Simulation summary

K₂PdS₂ in Cmc2₁, orthorhombic by r²SCAN -> orientationally averaged electronic relative permittivity ε_r,∞ 5.048, directionally averaged long-wavelength refractive index 2.247